First-principles data

When an In_Zn^{×} center in Sr-Rh-Zn-In compound SrRhZnIn (space group R3m) (32-atom host supercell) is calculated with r²SCAN (remark: doubtful: the average over energy may be far from the value at the Fermi level itself, and can even change the other way), the D(E) averaged from about 0.4 eV below to about 0.4 eV above EF is 0.521 states/eV per atom.
When SrAuCuSi2 (space group I-4m2) is calculated with HISS, the D(E) averaged from about 0.4 eV below to about 0.4 eV above EF is 0.248 states/eV per atom.
We ran GGA-PBEsol on B2 C1 Ni2 Yb1 (space group I4/mmm) (remark: doubtful: the average over energy may be far from the value at the Fermi level itself, and can even change the other way) and found that its D(E) averaged from about 0.4 eV below to about 0.4 eV above EF is 1.665 states/eV per atom.
We ran GGA-PBEsol on the strontium ruthenium manganese oxide Sr4RuMnO8 (space group Cmmm) (remark: not the ground state) and found that its D(E) averaged from about 0.4 eV below to about 0.4 eV above EF is 0.315 states/eV per atom, its spin polarization ratio near the Fermi energy is -49.84 % and its largest on-site spin moment is 2.416 Bohr magnetons.
We ran MGGAC on Ge substituting for Bi in Sr4GaBi (space group C2/c) (1 in 4) and found that its D(E) averaged from about 0.4 eV below to about 0.4 eV above EF is 0.562 states/eV per atom.
When a Vac_C^{×} center (site 1 of 2) in zirconium titanium carbide ZrTi5C6 (space group C2/m) (36-atom host supercell) is calculated with r²SCAN, the D(E) averaged from about 0.4 eV below to about 0.4 eV above EF is 0.191 states/eV per atom.
We ran r2SCAN+rVV10 on a P_O center (site 2 of 4) in strontium calcium ruthenium oxide SrCaRu2O6 (space group Amm2) (sublattice concentration 1/18) and found that its D(E) averaged from about 0.4 eV below to about 0.4 eV above EF is 0.626 states/eV per atom.
When an I_Br^{×} center (site 2 of 3) in Br5 I1 Zr2 (space group Amm2) (32-atom host supercell) is calculated with rVV10, the D(E) averaged from about 0.4 eV below to about 0.4 eV above EF is 0.630 states/eV per atom.
When Pt substituting for Ir in fcc Ir (space group Fm-3m) (1 in 27) is calculated with DFT-LDA, the D(E) averaged from about 0.4 eV below to about 0.4 eV above EF is 0.946 states/eV per atom.
We ran v2-sregTM on a Vac_Sc^{×} center in Sc-Hf-Zr compound ScHfZr2 (space group P4/mmm) (32-atom host supercell) and found that its D(E) averaged from about 0.4 eV below to about 0.4 eV above EF is 1.426 states/eV per atom.
When Mo3WPt4 (space group Fmm2) is calculated with vdW-DF2, the D(E) averaged from about 0.4 eV below to about 0.4 eV above EF is 0.781 states/eV per atom and the excess enthalpy over a mechanical mixture of Pmma MoPt and Pmma WPt is -2.128 meV/atom.
We ran mBEEF on the Fe-Pt-Ni-Pd compound Fe8Pt2NiPd (space group C2/m) and found that its D(E) averaged from about 0.4 eV below to about 0.4 eV above EF is 0.732 states/eV per atom, its spin polarization ratio near the Fermi energy is -58.98 % and its largest on-site spin moment is 2.941 Bohr magnetons.
We ran r²SCAN on a neutral Ga-on-La antisite in LaSc2Ga2 (space group I4/mmm) (25-atom cell) and found that its D(E) averaged from about 0.4 eV below to about 0.4 eV above EF is 0.967 states/eV per atom.
We ran GGA-PBEsol on SrVCoP2 (space group I-4m2) and found that its D(E) averaged from about 0.4 eV below to about 0.4 eV above EF is 0.858 states/eV per atom, its spin polarization ratio near the Fermi energy is 7.46 % and its largest on-site spin moment is 0.391 Bohr magnetons.
We ran r2SCAN+D3(BJ)-ATM on the niobium molybdenum arsenide NbMo3As6 (space group Cm) and found that its D(E) averaged from about 0.4 eV below to about 0.4 eV above EF is 0.398 states/eV per atom.
We ran r2SCAN-L on a Zr_Au^{×} center (next to 5 Au and 5 Zr) in Zr-Pd-Au compound Zr2PdAu3 (space group P4mm) (24-atom host supercell) and found that its D(E) averaged from about 0.4 eV below to about 0.4 eV above EF is 0.672 states/eV per atom.